Q: What does r²SCAN give for Mg3Zn5 (Cmmm, #65)?
A: The permittivity at 633 nm (ε1) is -39 and the permittivity at 633 nm (ε2) is 21.

Q: What does r²SCAN give for MgTiPt2Bi2 (I-42d)?
A: The permittivity at 633 nm (ε1) is 13 and the permittivity at 633 nm (ε2) is 20.